[DFT-HSE06] rutile TiO2 (P42/mnm), Ca on Ti's site, with the pure elements as reservoirs (remark: a hybrid suits this metal reservoir poorly; not checked against measurements): formation energy (EF = Eg/2) = 3.64 eV, favoured charge state with the Fermi energy at the middle of the band gap = -2 e, formation energy in the 0 charge state with the Fermi level at the valence band maximum = 6.37 eV, formation energy in the -2 charge state with the Fermi level at the valence band maximum = 7.05 eV
[r2SCAN+rVV10 with HSE06 band edges] α-stannous oxide (P4/nmm, #129), potassium incorporated on the tin sublattice, each chemical potential set to the energy per atom of the pure element (remark: an unsure finite-size correction; not converged with the cell's size; not checked against measurements): formation energy (EF = Eg/2) = -1.02 eV, favoured charge state with the Fermi energy at the middle of the band gap = -1 e
[DFT-HSE06] tetragonal PTO, indium incorporated on the titanium sublattice, each chemical potential set to the energy per atom of the pure element (remark: a hybrid suits this metal reservoir poorly; not checked against measurements): formation energy (EF = Eg/2) = 5.38 eV, favoured charge state with the Fermi energy at the middle of the band gap = -1 e, formation energy in the -1 charge state with the Fermi level at the valence band maximum = 6.95 eV
[r2SCAN with HSE06 band edges] zinc-blende BP (F-43m), Zn on B's site, with the pure elements as reservoirs (remark: not checked against measurements): formation energy (EF = Eg/2) = 2.81 eV, favoured charge state with the Fermi energy at the middle of the band gap = -1 e
[r2SCAN+rVV10 with HSE06 band edges] ordered InAs₀.₂₅P₀.₇₅ (P-43m, #215), fluorine in an interstitial position, atomically ordered alloy, each species in equilibrium with its pure elemental phase (remark: a lower state may be missing; not checked against measurements): formation energy (EF = Eg/2) = -2.79 eV, favoured charge state with the Fermi energy at the middle of the band gap = -1 e
[rev-vdW-DF2 with HSE06 band edges] 2H-tungsten disulphide (P6₃/mmc, #194), cerium incorporated on the tungsten sublattice, each chemical potential set to the energy per atom of the pure element (remark: not checked against measurements): formation energy (EF = Eg/2) = 0.51 eV, favoured charge state with the Fermi energy at the middle of the band gap = -1 e
[DFT-HSE06] tetragonal BTO (P4mm, #99), hafnium incorporated on the barium sublattice, each chemical potential set to the energy per atom of the pure element (remark: the perfect host is probably unstable at 0 K; a hybrid suits this metal reservoir poorly; not checked against measurements): formation energy (EF = Eg/2) = -1.72 eV, favoured charge state with the Fermi energy at the middle of the band gap = 2 e, formation energy in the +2 charge state with the Fermi level at the valence band maximum = -5.09 eV, formation energy in the +1 charge state with the Fermi level at the valence band maximum = -1.75 eV
[r2SCAN with HSE06 band edges] zinc-blende ZnSe (F-43m), H on Se's site, with the pure elements as reservoirs (remark: not checked against measurements): formation energy (EF = Eg/2) = 3.04 eV, favoured charge state with the Fermi energy at the middle of the band gap = 1 e
[DFT-HSE06] ferroelectric LN, titanium in an interstitial position, each chemical potential set to the energy per atom of the pure element (remark: a lower state may be missing; the guest may have taken a host atom's site; a hybrid suits this metal reservoir poorly; not checked against measurements): formation energy (EF = Eg/2) = -6.60 eV, favoured charge state with the Fermi energy at the middle of the band gap = 4 e, formation energy in the +4 charge state with the Fermi level at the valence band maximum = -17.06 eV, formation energy in the +3 charge state with the Fermi level at the valence band maximum = -13.43 eV
[rev-vdW-DF2 with HSE06 band edges] 4H-silicon carbide, iron incorporated on the carbon sublattice, Wyckoff site 2a, coordination number 4 with Si ligands, mean distance 1.89 Å, each chemical potential equal to the energy per atom of the pure element (remark: not checked against measurements): formation energy (EF = Eg/2) = 4.84 eV, favoured charge state with the Fermi energy at the middle of the band gap = 0.00 e
[rev-vdW-DF2 with HSE06 band edges] C-type yttria, gold incorporated on the yttrium sublattice, at the 24d position, 6 × O at ⟨d⟩ = 2.28 Å, all Δμ = 0 relative to the elements (remark: not checked against measurements): formation energy (EF = Eg/2) = 9.77 eV, favoured charge state with the Fermi energy at the middle of the band gap = -2 e
[DFT-HSE06] cubic indium(III) arsenide (F-43m, #216), silicon incorporated on the arsenic sublattice, each chemical potential set to the energy per atom of the pure element (remark: not checked against measurements): formation energy (EF = Eg/2) = 1.86 eV, favoured charge state with the Fermi energy at the middle of the band gap = -1 e, formation energy in the 0 charge state with the Fermi level at the valence band maximum = 1.89 eV, formation energy in the -1 charge state with the Fermi level at the valence band maximum = 2.08 eV
[DFT-HSE06] ordered Hf₀.₅Zr₀.₅O₂ (P-1, #2), arsenic in an interstitial position, atomically ordered alloy, each species in equilibrium with its pure elemental phase (remark: a lower state may be missing; not checked against measurements): formation energy (EF = Eg/2) = 4.04 eV, favoured charge state with the Fermi energy at the middle of the band gap = 3 e, formation energy in the +3 charge state with the Fermi level at the valence band maximum = -4.14 eV, formation energy in the +1 charge state with the Fermi level at the valence band maximum = 1.91 eV, formation energy in the -1 charge state with the Fermi level at the valence band maximum = 10.23 eV, formation energy in the -3 charge state with the Fermi level at the valence band maximum = 19.08 eV
[r2SCAN+rVV10 with HSE06 band edges] alpha-germanium monotelluride, arsenic incorporated on the tellurium sublattice, each chemical potential set to the energy per atom of the pure element (remark: not checked against measurements): formation energy (EF = Eg/2) = 0.19 eV, favoured charge state with the Fermi energy at the middle of the band gap = -1 e
[r2SCAN with HSE06 band edges] ordered Ge₀.₂₅Si₀.₇₅ (P-4m2, #115), indium incorporated on the silicon sublattice, at the 2g position of the ordered alloy, a site surrounded by 2 Si and 2 Ge atoms at 2.38 Å on average, with chemical potentials set to their elemental values (remark: not checked against measurements): formation energy (EF = Eg/2) = 1.10 eV, favoured charge state with the Fermi energy at the middle of the band gap = -1 e
[r2SCAN with HSE06 band edges] ZrO2 (Pca21), K on Zr's site, with the pure elements as reservoirs (remark: not checked against measurements): formation energy (EF = Eg/2) = 8.36 eV, favoured charge state with the Fermi energy at the middle of the band gap = -3 e
[DFT-HSE06] Cu2O (Pn-3m), Bi on Cu's site, with the pure elements as reservoirs (remark: not checked against measurements): formation energy (EF = Eg/2) = 1.86 eV, favoured charge state with the Fermi energy at the middle of the band gap = 0.00 e, formation energy in the +2 charge state with the Fermi level at the valence band maximum = 1.04 eV, formation energy in the +1 charge state with the Fermi level at the valence band maximum = 1.17 eV, formation energy in the 0 charge state with the Fermi level at the valence band maximum = 1.86 eV, formation energy in the -1 charge state with the Fermi level at the valence band maximum = 3.78 eV
[r2SCAN with HSE06 band edges] B-tantala, tungsten in an interstitial position, each chemical potential set to the energy per atom of the pure element (remark: a lower state may be missing; an unsure finite-size correction; not checked against measurements): formation energy (EF = Eg/2) = -1.94 eV, favoured charge state with the Fermi energy at the middle of the band gap = 6 e
[DFT-HSE06] γ-indium monoselenide (R3m, #160), nitrogen incorporated on the selenium sublattice, Wyckoff site 3a, coordination number 3 with In ligands, mean distance 2.65 Å, each chemical potential equal to the energy per atom of the pure element (remark: not checked against measurements): formation energy (EF = Eg/2) = 2.95 eV, favoured charge state with the Fermi energy at the middle of the band gap = -1 e, formation energy in the 0 charge state with the Fermi level at the valence band maximum = 3.23 eV, formation energy in the -1 charge state with the Fermi level at the valence band maximum = 3.52 eV
[rev-vdW-DF2 with HSE06 band edges] YAG (yttrium aluminum garnet) (Ia-3d, #230), arsenic incorporated on the oxygen sublattice, each chemical potential set to the energy per atom of the pure element (remark: not checked against measurements): formation energy (EF = Eg/2) = 9.40 eV, favoured charge state with the Fermi energy at the middle of the band gap = 1 e
[DFT-HSE06] rhombohedral Sb2Te3 (R-3m), interstitial B, with the pure elements as reservoirs (remark: an unsure finite-size correction; a lower state may be missing; not checked against measurements): formation energy (EF = Eg/2) = 2.19 eV, favoured charge state with the Fermi energy at the middle of the band gap = 1 e, formation energy in the +3 charge state with the Fermi level at the valence band maximum = 1.80 eV, formation energy in the +1 charge state with the Fermi level at the valence band maximum = 1.97 eV
[r2SCAN+rVV10 with HSE06 band edges] 2H-molybdenum disulphide (P6₃/mmc, #194), boron incorporated on the sulfur sublattice, each chemical potential set to the energy per atom of the pure element (remark: not checked against measurements): formation energy (EF = Eg/2) = 3.53 eV, favoured charge state with the Fermi energy at the middle of the band gap = -1 e
[rev-vdW-DF2 with HSE06 band edges] h-boron nitride, beryllium incorporated on the boron sublattice, each chemical potential set to the energy per atom of the pure element (remark: not checked against measurements): formation energy (EF = Eg/2) = 1.81 eV, favoured charge state with the Fermi energy at the middle of the band gap = -1 e
[DFT-HSE06] fluorite calcium fluoride, silicon incorporated on the fluorine sublattice, each chemical potential set to the energy per atom of the pure element (remark: not checked against measurements): formation energy (EF = Eg/2) = 8.55 eV, favoured charge state with the Fermi energy at the middle of the band gap = 3 e, formation energy in the +3 charge state with the Fermi level at the valence band maximum = -5.62 eV, formation energy in the +2 charge state with the Fermi level at the valence band maximum = -0.18 eV, formation energy in the +1 charge state with the Fermi level at the valence band maximum = 5.64 eV, formation energy in the 0 charge state with the Fermi level at the valence band maximum = 12.51 eV
[r2SCAN with HSE06 band edges] c-silicon, substitutional rhenium dopant, each chemical potential set to the energy per atom of the pure element (remark: not checked against measurements): formation energy (EF = Eg/2) = 2.79 eV, favoured charge state with the Fermi energy at the middle of the band gap = -1 e
[DFT-HSE06] zincite (zinc(II) oxide), chlorine incorporated on the oxygen sublattice, each chemical potential set to the energy per atom of the pure element (remark: not checked against measurements): formation energy (EF = Eg/2) = 0.82 eV, favoured charge state with the Fermi energy at the middle of the band gap = 1 e, formation energy in the +1 charge state with the Fermi level at the valence band maximum = -0.45 eV
[DFT-HSE06] Si₂ON₂ (disilicon dinitride oxide) (Cmc2₁, #36), molybdenum incorporated on the silicon sublattice, each chemical potential set to the energy per atom of the pure element (remark: a hybrid suits this metal reservoir poorly; not checked against measurements): formation energy (EF = Eg/2) = 4.55 eV, favoured charge state with the Fermi energy at the middle of the band gap = 0.00 e, formation energy in the +2 charge state with the Fermi level at the valence band maximum = 1.32 eV, formation energy in the +1 charge state with the Fermi level at the valence band maximum = 2.23 eV, formation energy in the 0 charge state with the Fermi level at the valence band maximum = 4.55 eV, formation energy in the -1 charge state with the Fermi level at the valence band maximum = 9.38 eV
[rev-vdW-DF2 with HSE06 band edges] beta-gallium(III) oxide (C2/m, #12), tungsten incorporated on the gallium sublattice, Wyckoff position 4i, 6-fold coordinated by O at 2.00 Å on average, Δμi = 0 for all elements (elemental references) (remark: not checked against measurements): formation energy (EF = Eg/2) = -0.27 eV, favoured charge state with the Fermi energy at the middle of the band gap = 2 e
[rev-vdW-DF2 with HSE06 band edges] zinc blende aluminium phosphide (F-43m, #216), nitrogen in an interstitial position, each chemical potential set to the energy per atom of the pure element (remark: a lower state may be missing; not checked against measurements): formation energy (EF = Eg/2) = 1.67 eV, favoured charge state with the Fermi energy at the middle of the band gap = 0.00 e
[DFT-HSE06] ordered Sc₀.₁₂₅Al₀.₈₇₅N (Cm, #8), magnesium incorporated on the aluminum sublattice, ordered alloy, Wyckoff position 2a, coordinated by 4 N at an average distance of 1.91 Å, chemical potentials referenced to the elemental phases (remark: not checked against measurements): formation energy (EF = Eg/2) = 1.69 eV, favoured charge state with the Fermi energy at the middle of the band gap = -1 e, formation energy in the 0 charge state with the Fermi level at the valence band maximum = 3.59 eV, formation energy in the -1 charge state with the Fermi level at the valence band maximum = 4.38 eV
[DFT-HSE06] alpha-silicon nitride (P31c, #159), potassium in an interstitial position, each chemical potential set to the energy per atom of the pure element (remark: a lower state may be missing; not checked against measurements): formation energy (EF = Eg/2) = 1.06 eV, favoured charge state with the Fermi energy at the middle of the band gap = 1 e, formation energy in the +1 charge state with the Fermi level at the valence band maximum = -2.01 eV
[DFT-HSE06] C (carbon) (Fd-3m, #227), substitutional scandium dopant, each chemical potential set to the energy per atom of the pure element (remark: a hybrid suits this metal reservoir poorly; not checked against measurements): formation energy (EF = Eg/2) = 11.53 eV, favoured charge state with the Fermi energy at the middle of the band gap = -1 e, formation energy in the +1 charge state with the Fermi level at the valence band maximum = 11.45 eV, formation energy in the 0 charge state with the Fermi level at the valence band maximum = 12.16 eV, formation energy in the -1 charge state with the Fermi level at the valence band maximum = 14.18 eV